{"compound": "reaction chd* → cyclo[CH2CHCHCHCHCH]* + H* on Mo(110) precovered with 1.7 PhEt per nm²", "system": "1.75 nm² cell, PhEt: ethylbenzene, chd: 1,3-cyclohexadiene", "method": "harmonic transition-state theory on optB88-vdW//rev-vdW-DF2", "remark": "the same calculation in rev-vdW-DF2 missed its lab check on clean surfaces' barriers; the layer rearranges into a higher form than its reference, and a lower one may exist; the search may have missed a lower arrangement of the layer; may be too fast, as any rise to the separated fragments isn't counted", "log10(kf/s⁻¹) at 200 °C": 10.9, "log10(kf/s⁻¹) at 300 °C": 11.4, "log10(kf/s⁻¹) at 400 °C": 11.7}